First-principles data

tantalum niobium oxide Ta<sub>2</sub>Nb<sub>3</sub>O<sub>12</sub> (Pbcn) | r2SCAN | 5d-projected local density of states at the Fermi level per eV per tantalum atom: 1.17 | 4d-projected local density of states at the Fermi level per eV per niobium atom: 0.80 | 2p-projected local density of states at the Fermi level per eV per oxygen atom: 0.040
strontium manganese oxide SrMn<sub>4</sub>O<sub>8</sub> (R-3m) | HSE06 | computed minimum direct band gap: 1.43 eV
Fe6Ga2C (P4/mmm) | r2SCAN | density of states at the Fermi level: 0.50 per eV per atom
intermetallic LaCo<sub>4</sub>Sn<sub>12</sub> (Im-3) | r2SCAN | abs(C<sub>Q</sub>) for Co: 53.6 MHz | position of the highest-frequency peak in the cobalt NQR spectrum: 11.3 MHz | principal component of the electric field gradient at the tin site: -20.7 ×10²¹ V/m² | tin electric field gradient (EFG) asymmetry parameter: 0.58